{"formula": "(010) ordered Hf0.5Zr0.5S2 surface", "sg": "P21/m", "case": "5.6 Å thin film", "xc": "DFT-PBEsol", "surface formation energy [J/m2]": 1.1}
{"formula": "(010) Ge2BiSbTe5 surface", "sg": "Cm", "case": "6.1 Å thin film", "xc": "DFT-PBEsol", "surface formation energy [J/m2]": 0.2}
{"formula": "Sc4AlN5", "sg": "C2/m", "case": "(100) surface, 9.0 Å film", "xc": "DFT-PBEsol", "surface formation energy [J/m2]": 3.6}
{"formula": "Co2B", "sg": "I4/mcm", "case": "(101) surface, 8.0 Å film", "xc": "PET-OMat-S (machine-learned potential)", "surface formation energy [J/m2]": 2.7}
{"formula": "C54 TiSi2", "sg": "Fddd", "case": "(001) surface, 8.6 Å film", "xc": "DFT-PBEsol", "remark": "doubtful: it includes the strain energy of another functional's geometry", "surface formation energy [J/m2]": 2.2}
{"formula": "(100) D022 Al3Ti surface", "case": "11.5 Å thin film", "xc": "DFT (LDA)", "remark": "doubtful: it includes the strain energy of another functional's geometry", "surface formation energy [J/m2]": 2.1}
{"formula": "(110) intermetallic MgLuLi2 surface", "sg": "Fm-3m", "case": "7.5 Å thin film", "xc": "WC", "remark": "doubtful: it includes the strain energy of another functional's geometry", "surface formation energy [J/m2]": 0.9}
{"formula": "(100) polar orthorhombic ZrO2 surface", "case": "5.3 Å thin film", "xc": "MACE-MPA-0+D3(BJ) (machine-learned potential)", "remark": "doubtful: the cells may differ in a second way, such as a distortion that only some of them made, so their differences needn't come from the stated change", "surface formation energy [J/m2]": 1.3, "expt.": "ZrO2 (monoclinic, P21/c): mean surface energy = 1.9 J/m² (surface enthalpy, derived from calorimetric data)"}
{"formula": "rhombohedral Sb", "sg": "R-3m", "case": "(0001) surface, 14.7 Å film", "xc": "PET-MAD-S 1.6 (machine-learned potential)", "surface formation energy [J/m2]": 0.2}
{"formula": "Mn2SbBi", "sg": "P-6m2", "case": "(11-20) surface, 4.2 Å film", "xc": "DFT-PBE", "surface formation energy [J/m2]": 0.6}
{"formula": "(10-10) ordered Ta0.5Nb0.5N surface", "sg": "P-3m1", "case": "10.0 Å thin film", "xc": "DFT-PBE", "remark": "doubtful: it includes the strain energy of another functional's geometry", "surface formation energy [J/m2]": 2.1}
{"formula": "Sc4YN5 (scandium yttrium nitride)", "sg": "C2/m", "case": "(100) surface, 14.1 Å thin film", "xc": "DFT-r2SCAN", "surface formation energy [J/m2]": 3.1}
{"formula": "Zr2VN3 (zirconium vanadium nitride)", "sg": "P-3m1", "case": "(10-10) surface, 10.9 Å thin film", "xc": "DFT-PBEsol", "remark": "doubtful", "surface formation energy [J/m2]": 2.5}
{"formula": "cuprostibite (Cu2Sb)", "case": "(100) surface, 10.1 Å thin film", "xc": "DFT-PBE", "surface formation energy [J/m2]": 0.7}
{"formula": "(11-20) ordered ZnS0.5Se0.5 surface", "sg": "P3m1", "case": "3.9 Å thin film", "xc": "DFT-r2SCAN", "remark": "doubtful: it includes the strain energy of another functional's geometry", "surface formation energy [J/m2]": 0.3}
{"formula": "AuBiTe4 (gold bismuth telluride)", "sg": "P2/m", "case": "(100) surface, 17.6 Å thin film", "xc": "DFT-PBEsol", "surface formation energy [J/m2]": 0.2}
{"formula": "delta-AuSn", "sg": "P63/mmc", "case": "(10-10) surface, 15.3 Å film", "xc": "MACE-MPA-0 (machine-learned potential)", "surface formation energy [J/m2]": 0.5}
{"formula": "NbP (niobium phosphide)", "sg": "I41md", "case": "(100) surface, 10.0 Å thin film", "xc": "optB88-vdW", "remark": "doubtful: it includes the strain energy of another functional's geometry", "surface formation energy [J/m2]": 2.8}
{"formula": "LaRh2InSb", "sg": "I4mm", "case": "(100) surface, 6.6 Å film", "xc": "PET-OMat-S (machine-learned potential)", "surface formation energy [J/m2]": 1.0}
{"formula": "CdPbO2", "sg": "P21/m", "case": "(010) surface, 8.0 Å film", "xc": "DFT-PBE", "remark": "doubtful: it includes the strain energy of another functional's geometry", "surface formation energy [J/m2]": 0.4}
{"formula": "(110) ordered Cd0.5Zn0.5Sb2 surface", "sg": "F222", "case": "4.6 Å thin film", "xc": "DFT-PBE", "surface formation energy [J/m2]": 0.3}
{"formula": "MgZn3O4", "sg": "Cm", "case": "(010) surface, 4.9 Å film", "xc": "MACE-MPA-0+D3(BJ) (machine-learned potential)", "surface formation energy [J/m2]": 1.4}
{"formula": "(010) intermetallic TiMoCo surface", "sg": "Ima2", "case": "5.8 Å thin film", "xc": "EAM (force field)", "surface formation energy [J/m2]": 2.0}
{"formula": "PdTe2", "sg": "Pa-3", "case": "(111) surface, 7.6 Å film", "xc": "DFT-PBEsol", "surface formation energy [J/m2]": 0.6}
{"formula": "Ge2N2O", "sg": "Cmc21", "case": "(110) surface, 9.8 Å film", "xc": "MACE-MPA-0 (machine-learned potential)", "surface formation energy [J/m2]": 1.2}
{"formula": "AgCuS (silver copper sulfide)", "sg": "Cmcm", "case": "(010) surface, 10.1 Å thin film", "xc": "SevenNet-l3i5 (machine-learned potential)", "surface formation energy [J/m2]": 0.3}
{"formula": "MgHgSeTe", "sg": "R3m", "case": "(11-20) surface, 8.9 Å film", "xc": "SevenNet-0 (machine-learned potential)", "surface formation energy [J/m2]": 0.2}
{"formula": "LiFe6Ge4", "sg": "R-3m", "case": "(0001) surface, 19.2 Å film", "xc": "MACE-MPA-0 (machine-learned potential)", "surface formation energy [J/m2]": 1.4}
{"formula": "NaYZnN2 (sodium yttrium zinc nitride)", "sg": "I4mm", "case": "(100) surface, 3.5 Å thin film", "xc": "PET-OMAD-S (machine-learned potential)", "surface formation energy [J/m2]": 0.8}
{"formula": "(0001) intermetallic TiW4 surface", "sg": "R-3m", "case": "9.2 Å thin film", "xc": "revPBE", "remark": "doubtful: it includes the strain energy of another functional's geometry", "surface formation energy [J/m2]": 3.3}
{"formula": "(110) Zr2HfCN2 surface", "sg": "I4mm", "case": "4.6 Å thin film", "xc": "DFT-PBE", "surface formation energy [J/m2]": 1.6}
{"formula": "(11-20) ordered Sc0.75Al0.25N surface", "sg": "R-3m", "case": "4.7 Å thin film", "xc": "SCAN", "remark": "doubtful: it includes the strain energy of another functional's geometry", "surface formation energy [J/m2]": 3.2}